Calculated properties

We ran r2SCAN on AgPb2As3 (space group Cc) and found that its ⟨d⟩ from the Pb site to its 4 NNs is 2.754 angstrom. When Sn3Ge7Pb2 (space group Cm) is calculated with r2SCAN, the ⟨d⟩ from the Pb site to its 4 NNs is 2.736 angstrom. We ran HSE06 on PbCd2SSe2 (space group Cm) and found that its ⟨d⟩ from the Pb site to its 4 NNs is 2.937 angstrom. We ran HSE06 on Pb3Zn3S2Se4 (space group Cm) and found that its ⟨d⟩ from the Pb site to its 4 NNs is 2.897 angstrom. When Pb3ZnSe3Te (space group Pm) is calculated with r2SCAN, the ⟨d⟩ from the Pb site to its 4 NNs is 3.007 angstrom. When Cs2CaPb2Te4 (space group C2/m) is calculated with r2SCAN, the ⟨d⟩ from the Pb site to its 4 NNs is 3.150 angstrom. When BePbHgSe3 (space group Cm) is calculated with HSE06, the ⟨d⟩ from the Pb site to its 4 NNs is 2.957 angstrom. When MgBePb4S6 (space group Cm) is calculated with HSE06, the ⟨d⟩ from the Pb site to its 4 NNs is 2.883 angstrom. When PbGeSi4N8 (space group Pm) is calculated with r2SCAN, the ⟨d⟩ from the Pb site to its 4 NNs is 2.077 angstrom. When Cd3PbS2Te2 (space group Pm) is calculated with HSE06, the ⟨d⟩ from the Pb site to its 4 NNs is 2.976 angstrom. We ran PBEsol on Tl2PbSe3 (space group C2/m) and found that its ⟨d⟩ from the Pb site to its 4 NNs is 2.984 angstrom.